DFT results

Formula & Space group & System & Theory & Remark & Result \\
\hline
WC & P-6m2 & S interstitial migration, S on the C site with that atom kicked out in the ground state, along the fastest diffusion direction, in the (001) plane & r2SCAN+rVV10 + harmonic transition-state theory on rescaled r2SCAN geometries and vibrations & not checked against measurements; the small cell strains the saddle, raising its energy; a lower path may have been missed; most of the impurity would be trapped at vacancies, so a measured diffusivity would be lower & log₁₀ D (D in m²/s) at 100 °C -63.9; log₁₀ D (D in m²/s) at 400 °C -38.5; log₁₀ D (D in m²/s) at 800 °C -26.7; activation energy for diffusion from the Arrhenius slope at 400 °C 4.22 eV; log₁₀[D₀/(m² s⁻¹)] at 400 °C -6.9 \\
Ge & Fd-3m & substitutional Mn on the Ge site at a perfect screw dislocation, Burgers vector 1/2⟨110⟩, line along ⟨110⟩, core structure: glide set, reconstructed with a double period, one defect per 16.1 Å of line & r2SCAN & - & distance between Mn and its closest neighboring atom at the core, charge -1 2.47 Å; Löwdin Q(Mn), core site, charge state -1 0.98 e; Hirshfeld moment on the Mn atom at the dislocation core (q = -1) 3.97 Bohr magnetons; separation between the most favourable binding site and the centre of the dislocation core in charge state -1 2.9 Å; percentage excess in Voronoi volume, in the pristine core, at its preferred site in charge state -1 5.4 % \\